Simulation summary

1. triclinic titanium niobium arsenide (TiNb2As) in P1, neutral Ti vacancy (V_{Ti}), vs. pure elements, 32 atoms/cell: HSE06 (remark: doubtful: it includes the strain energy of another functional's geometry) formation energy 3.01 eV
2. orthorhombic Ti3Nb3Ir2 intermetallic in Pmm2: r2SCAN+D3(BJ) density of states within about 0.4 eV of the Fermi level 0.821 states/eV per atom
3. AgCu6 in Immm, (110) surface, 4.2 Å film: SG4 (remark: doubtful: it includes the strain energy of another functional's geometry) surface energy 1.51 J/m2
4. monoclinic ZrMgK2Se2S2 in P2/m: PBEsol0 (remark: doubtful: it includes the strain energy of another functional's geometry) energy of mixing from K2MgZrS4 and K2MgZrSe4 in the P2/m structure 2.782 meV/atom
5. SrCaPtAu in F-43m, (110) surface, 10.2 Å film: HSE06 (remark: doubtful: it includes the strain energy of another functional's geometry) surface energy 0.52 J/m2
6. hexagonal Pd3Cu intermetallic in P6_3/mmc, (0001)-oriented surface, 4.4 Å thick film: HSE06 work function 5.04 eV
7. tetragonal PbClI(100) in P4/nmm, 7.1 Å thick film: LDA (remark: doubtful: it includes the strain energy of another functional's geometry) surface energy 0.36 J/m2
8. monoclinic cobalt hafnium germanide (Co2Hf3Ge4) in C2/m, (010)-oriented surface, 7.9 Å thick film: LDA (remark: doubtful: it includes the strain energy of another functional's geometry) surface energy 2.04 J/m2
9. tetragonal Ti4CoPd intermetallic in P4/mmm: PBEsol bulk modulus 157 GPa
10. rhombohedral Be17Zr2 intermetallic in R-3m, Y on the Zr site (Y_{Zr}), 1 out of 4: optB88-vdW (remark: doubtful: it includes the strain energy of another functional's geometry) substitution energy 0.84 eV
11. PtPd2Cu in Cmcm, (110) surface, 10.8 Å film: r2SCAN+rVV10 (remark: doubtful) density of states within about 0.2 eV of the Fermi level 1.298 states/eV per atom
12. PbSnSSe in Cm, neutral S-on-Sn antisite (site 1 of 2), 36-atom cell, from the pure elements: PBEsol (remark: doubtful) formation energy 1.73 eV